Simulation summary

* Y5Cu2Sn in I4/mcm: r2SCAN meta-GGA PDOS(E_F) of yttrium 4d orbitals per eV per atom of Y 1.07, PDOS(E_F) of copper 3d orbitals per eV per atom of Cu 0.091, PDOS(E_F) of tin 5s orbitals per eV per atom of Sn 0.024, PDOS(E_F) of tin 5p orbitals per eV per atom of Sn 0.28
* La2MgAu4Ge3 in P-4m2: r2SCAN meta-GGA PDOS(E_F) of lanthanum 5d orbitals per eV per atom of La 0.62, PDOS(E_F) of lanthanum 4f orbitals per eV per atom of La 0.089, PDOS(E_F) of gold 5d orbitals per eV per atom of Au 0.079, PDOS(E_F) of germanium 4s orbitals per eV per atom of Ge 0.024, PDOS(E_F) of germanium 4p orbitals per eV per atom of Ge 0.28
* Sr3AgN in Pm-3m: r2SCAN+rVV10 PDOS(E_F) of strontium 4d orbitals per eV per atom of Sr 0.52, PDOS(E_F) of silver 4d orbitals per eV per atom of Ag 0.021, PDOS(E_F) of nitrogen 2p orbitals per eV per atom of N 0.17
* La2PtGe6 in C2/m: r2SCAN meta-GGA PDOS(E_F) of lanthanum 5d orbitals per eV per atom of La 0.44, PDOS(E_F) of lanthanum 4f orbitals per eV per atom of La 0.046, PDOS(E_F) of platinum 5d orbitals per eV per atom of Pt 0.19, PDOS(E_F) of germanium 4s orbitals per eV per atom of Ge 0.016, PDOS(E_F) of germanium 4p orbitals per eV per atom of Ge 0.11
* Sr2Bi2Ti2OF2 in I4/mmm: r2SCAN meta-GGA PDOS(E_F) of strontium 4d orbitals per eV per atom of Sr 0.012, PDOS(E_F) of bismuth 6s orbitals per eV per atom of Bi 0.002, PDOS(E_F) of bismuth 6p orbitals per eV per atom of Bi 0.072, PDOS(E_F) of titanium 3d orbitals per eV per atom of Ti 0.16, PDOS(E_F) of oxygen 2p orbitals per eV per atom of O 0.008, PDOS(E_F) of fluorine 2p orbitals per eV per atom of F 0.001
* BaRh3Ga2 in P6/mmm: r2SCAN meta-GGA PDOS(E_F) of barium 5d orbitals per eV per atom of Ba 0.18, PDOS(E_F) of rhodium 4d orbitals per eV per atom of Rh 0.45, PDOS(E_F) of gallium 4s orbitals per eV per atom of Ga 0.040, PDOS(E_F) of gallium 4p orbitals per eV per atom of Ga 0.24
* Mg2RhGa6 in P-3m1: r2SCAN meta-GGA PDOS(E_F) of rhodium 4d orbitals per eV per atom of Rh 0.47, PDOS(E_F) of gallium 4s orbitals per eV per atom of Ga 0.088, PDOS(E_F) of gallium 4p orbitals per eV per atom of Ga 0.27
* La2Ni5Zn5 in Pmmm: r2SCAN meta-GGA PDOS(E_F) of lanthanum 5d orbitals per eV per atom of La 0.88, PDOS(E_F) of lanthanum 4f orbitals per eV per atom of La 0.087, PDOS(E_F) of nickel 3d orbitals per eV per atom of Ni 0.55, PDOS(E_F) of zinc 3d orbitals per eV per atom of Zn 0.017
* Sc3CF3 in R-3: r2SCAN+rVV10 PDOS(E_F) of scandium 3d orbitals per eV per atom of Sc 1.04, PDOS(E_F) of carbon 2p orbitals per eV per atom of C 0.040, PDOS(E_F) of fluorine 2p orbitals per eV per atom of F 0.041
* Ba2RhAgGa in P4/nmm: r2SCAN meta-GGA PDOS(E_F) of barium 5d orbitals per eV per atom of Ba 0.63, PDOS(E_F) of rhodium 4d orbitals per eV per atom of Rh 0.25, PDOS(E_F) of silver 4d orbitals per eV per atom of Ag 0.016, PDOS(E_F) of gallium 4s orbitals per eV per atom of Ga 0.059, PDOS(E_F) of gallium 4p orbitals per eV per atom of Ga 0.34
* L12 Ni3Ge in Pm-3m: r2SCAN meta-GGA PDOS(E_F) of nickel 3d orbitals per eV per atom of Ni 0.68, PDOS(E_F) of germanium 4s orbitals per eV per atom of Ge 0.00, PDOS(E_F) of germanium 4p orbitals per eV per atom of Ge 0.059
* YMg3Ni7Rh in R3m: r2SCAN meta-GGA PDOS(E_F) of yttrium 4d orbitals per eV per atom of Y 0.66, PDOS(E_F) of nickel 3d orbitals per eV per atom of Ni 1.03, PDOS(E_F) of rhodium 4d orbitals per eV per atom of Rh 0.91
* LaPd2Ga5 in Immm: r2SCAN meta-GGA PDOS(E_F) of lanthanum 5d orbitals per eV per atom of La 0.42, PDOS(E_F) of lanthanum 4f orbitals per eV per atom of La 0.12, PDOS(E_F) of palladium 4d orbitals per eV per atom of Pd 0.16, PDOS(E_F) of gallium 4s orbitals per eV per atom of Ga 0.047, PDOS(E_F) of gallium 4p orbitals per eV per atom of Ga 0.22
* Mg2Rh2Ga3 in C2/m: r2SCAN meta-GGA PDOS(E_F) of rhodium 4d orbitals per eV per atom of Rh 0.37, PDOS(E_F) of gallium 4s orbitals per eV per atom of Ga 0.051, PDOS(E_F) of gallium 4p orbitals per eV per atom of Ga 0.33
* CaAuAl in P-62m: r2SCAN meta-GGA PDOS(E_F) of calcium 3d orbitals per eV per atom of Ca 0.53, PDOS(E_F) of gold 5d orbitals per eV per atom of Au 0.086, PDOS(E_F) of aluminum 3p orbitals per eV per atom of Al 0.57
* LaNiRhSbP in P4/nmm: r2SCAN meta-GGA PDOS(E_F) of phosphorus 3p orbitals per eV per atom of P 0.13